With PBEsol, we obtain for Sr$_{3}$HfTi$_{2}$O$_{9}$ (P$\bar{3}$m1, no. 164) ((0001) plane strained biaxially by +3%) a min. optical phonon freq. at Γ (imag. as negative) of -98.73 1/cm, an average ε$_{∞}$ of 5.653, a polarization-averaged long-wavelength refractive index of 2.378 and a refractive index difference n$_{e}$ − n$_{o}$ of -0.049.
With PBE+D3(BJ), we obtain for AlOCl (Pmmn, no. 59) (-1% axial strain in the [100] direction) a min. optical phonon freq. at Γ (imag. as negative) of 121.8 1/cm.